monoclinic ZrO2 [P2_1/c, no. 14], (Sc_Zr + H_i) complex, charge -1, spin 1/2, about C1 symmetry, nucleus: Zr with 7 O at 2.13 to 2.26 Å, with the most spin by DD-PBE0 on HSE06 geometries (remark: this charge is never the stable one) → site spin magnetisation (Voronoi-cell integration) 0.342 electrons
otherwise H-passivated Si(110) surface, reaction F* + H* → HF(g) (recombinative desorption) at two top atoms that face each other across a trough (Si-F and Ge-H), 1.25 nm² cell by transition-state theory on HSE06-D3(BJ)//r2SCAN+rVV10 (remark: r2SCAN+rVV10 missed its lab check on barriers; the products lie above the transition state; the saddle may be that of another motion) → common logarithm of the reaction rate constant over the barrier (s⁻¹) at T = 400 °C -7.3, common logarithm of the reaction rate constant over the barrier (s⁻¹) at T = 600 °C -2.4, common logarithm of the reaction rate constant over the barrier (s⁻¹) at T = 800 °C 0.6, common logarithm of the reaction rate constant over the barrier (s⁻¹) at T = 1000 °C 2.7
sphalerite ZnTe, Cr_i by DD-RSH-CAM (remark: the guest may have taken a host atom's site) → distance between Cr and its nearest neighbor Zn in the -1 charge state 2.62 Å
wurtzite AlN [P6_3mc, no. 186], Ta_Al, charge +1, 1 unpaired electron, no free-carrier scattering, 1e20 defects/cm³, 300 K, relaxation-time approximation by r2SCAN + T-matrix and Boltzmann transport (remark: this method missed its lab check on dopants that give free carriers; the defect's scattering is probably a little low; leaves out scattering by the defect's spin or reorientation; the force constants are rough) → phonon frequency at 50% thermal conductivity accumulation 7.2 THz, phonon mean free path Λ corresponding to a normalized cumulative thermal conductivity of 50% 44 nm
elementary step CHCCHC* → 2CHC* on the Ir(100) surface by harmonic transition-state theory on rev-vdW-DF2 (remark: this method missed its lab check on barriers) → log₁₀ of the forward rate constant k_f (s⁻¹) at 200 °C -0.3, log₁₀ of the forward rate constant k_f (s⁻¹) at 300 °C 2.1, log₁₀ of the forward rate constant k_f (s⁻¹) at 400 °C 3.9, log10 of the backward rate constant in site⁻¹ s⁻¹ at 300 °C and unit coverages -1.1
monoclinic HfO2(001) film on an amorphous SiO2 substrate, O atom (bonded to 4 Hf at 2.14 to 2.27 Å; 2.4 Å from the defect's centre; 5.1 Å into the monoclinic HfO2 from the interface) at an O vacancy (charge 0; 5.9 Å into the monoclinic HfO2 from the interface) in a stack by PBEsol ΔSCF on HSE06 geometries (remark: atoms' shifts narrowly missed their lab check; one small model of the interface) → O 1s chemical shift relative to the same atom in the absence of the defect 0.12 eV, ΔE_B^initial(O 1s) vs. the same atom without the defect 0.21 eV, screening part of the defect-induced O 1s core-level shift (same atom, with vs. without the defect) -0.09 eV
adsorbed Mo monomer on a pseudomorphic Pd double layer on Cu(100) by r2SCAN+rVV10 (remark: not checked against measurements; the search for paths was incomplete; a lower site may have been missed; it may sink or react before it hops; the adatom is partly embedded, or the surface buckles under it; probably depends on the cell's size; functionals disagree on its spin; the added element's arrangement is assumed) → exchange diffusion barrier with a surface atom 0.205 eV
amorphous In-Ga oxide (In:Ga = 2:1), Ga atom (bonded to 4 O; 3.96 Å from the defect) at an O vacancy (charge 0; the missing O was bonded to 4 In; nearest metals In at 1.8 Å, In at 1.9 Å, In at 2.4 Å, In at 2.5 Å and Ga at 3.5 Å) by HSE06 on r2SCAN geometries (remark: such values missed their lab check; a learned potential made the glass) → ⁷¹Ga quadrupole coupling constant (C_Q) -25.3 MHz
O DB (two Hf backbonds) + H near the a-HfO2/ML-WS2 interface, 1.5 Å into the amorphous HfO2 from interface 2 by HISS (remark: one site in one model; a lower structure may be missing; not checked against measurements) → energy required to remove the H atom to a free neutral atom at fixed defect charge 0 5.12 eV, binding energy (positive if bound) relative to a free H atom, Fermi level at the VBM of monolayer WS2 4.95 eV, passivation energy relative to a free H atom (positive for binding), mid-gap Fermi level of monolayer WS2 4.23 eV, energy to remove the bound H as a free atom, with E_F at the CBM of monolayer WS2 3.16 eV
bixbyite In2O3 [Ia-3, no. 206], (Ti_In + O_i) complex, charge +1, on the In site with 6 O at 2.13 to 2.23 Å by DFT-r2SCAN → In Bader charge (one atom, 3.0 Å from the defect center) 1.94 e, In Bader charge (one atom, 3.2 Å from the defect center) 1.95 e, q_Bader(In) averaged over 2 atoms 3.4 Å from the defect center 1.94 e, O Bader charge (one atom, 3.5 Å from the defect center) -1.28 e, q_Bader(O) averaged over 2 atoms 3.6 Å from the defect center -1.27 e, In Bader charge (one atom, 3.6 Å from the defect center) 1.94 e
bare GaN(10-10), C atom (bonded to H and 2 C, and to N of the surface) of intact adsorbed RuCp2, coverage 1.01 per nm² by r2SCAN on r2SCAN+rVV10 geometries (remark: partly dissociated, with a bond stretched by over 18%) → Q_Bader of C (ground state) 0.34 e, q_Bader(C) with the core hole (hole charge included) -0.74 e, Bader electrons gained by the adsorbate upon core-hole creation (overestimates the charge transfer) 0.65
amorphous InGaZnO4 surface carrying 6.9 × 10¹⁴ OH/cm², band of the antisymmetric C-H stretch of CH3 bonded to Al (4 modes per cell) at the reacting site before the step O-H* + O-AlMe2* → (O)2AlMe* + CH4 (earlier: AlMe3 monomer binds at O-H and loses Me as CH4), 1.2 nm² cell by rev-vdW-DF2 (remark: one small patch, and a learned potential made the glass) → mean bond distance of the stretching bonds 1.105 Å
HfZrO4 [Pc, no. 7], (C_O + Vac_O) complex, polar orthorhombic phase, Hf and Zr in alternate (001) planes, charge +3, at a 3-fold site of O, C1 symmetry, local vibrational mode: the only one, mainly a stretch of O-C by DFT-r2SCAN (remark: its lab check passed, but had no case like this) → harmonic isotopic shift Δν relative to ¹²C on ¹³C labeling of the defect's C atom -25.0 cm⁻¹, ¹⁶O → ¹⁸O isotope shift of the harmonic frequency for an O atom 1.41 Å from the defect C atom -19.8 cm⁻¹
Hf [P6_3/mmc, no. 194], Be_Hf by DFT-r2SCAN → μ(Be) 0 Bohr magnetons, relaxation volume -11.4 Å3, shortest Be-Hf interatomic distance 3.04 Å
Hf(CH3O)(MeCp) adsorbed on Si-terminated HfSi(210) (axes b < c < a) by rev-vdW-DF2 → minimum bond length from adsorbed-species hafnium to surface silicon 2.59 Å, shortest bond from adsorbate Hf to surface Hf 3.11 Å, minimum bond length from adsorbed-species oxygen to surface hafnium 2.18 Å, maximum Hf–C bond distance in the adsorbate 2.52 Å, d_max(C-C) within the adsorbate 1.50 Å, r(Hf–O) within the adsorbate 2.06 Å
Ni_5/NH-TiN(111) (full NH layer on the next N sites), unreacted with the surface by r2SCAN+rVV10 (remark: this method missed its lab check; a larger cell may hold a lower, longer shape; rests on an intact structure that is metastable against reacting with the surface; an idealized termination; the flat form isn't level) → total energy difference, heaped or upright configuration minus flat-lying configuration -0.90 eV